First-principles data

formula & case & functional & remark & ¹⁷O QCC (C_Q) [MHz] \\
\hline
amorphous InGaZnO$_4$ quenched at 3 K/ps & O atom (bonded to 1 Ga and 3 Zn at 1.95 to 2.18 Å), undefected host, quenched structure no. 2 & r²SCAN with semicore states & such values missed their lab check; a learned potential made the glass & -2.85 \\